Simulation summary

r2SCAN run on Ga dangling bond (backed by three N) with added SH near the interface of Al2SiO5 on GaN(0001), 0.8 Å into the GaN from interface 1, the Ga face, (0001), of GaN against Al2SiO5 (remark: one site in one model; the passivant also bonds to other atoms; its depth differs with its charge; this method missed its lab check) finished: d(S-H), q = +2 = 1.359 Å, ωe of the S-H stretch, charge state +2 = 2528 cm-1, anharmonic sulfur-hydrogen stretching wavenumber, charge +2 = 2419 cm-1, harmonic ω(S-D) at charge state +2 = 1815 cm-1, anharmonic S-D LVM wavenumber, q = +2 = 1759 cm-1